Simulation summary

- Y-Co-Ga compound YCoGa<sub>4</sub> (Pmma, #51): DFT (r2SCAN) volume 16.6 Å³/atom